{"formula": "freestanding (10-10)-oriented film of wurtzite GaN (P63mc, 6 cation layers thick)", "case": "pristine surfaces, ε_biaxial = -2%", "xc": "one-shot HSE06 on r²SCAN+rVV10 orbitals and geometries", "remark": "not checked against measurements; the k-mesh can miss a band edge", "electron affinity (from the bulk band edge, mean of both faces) [eV]": 3.26}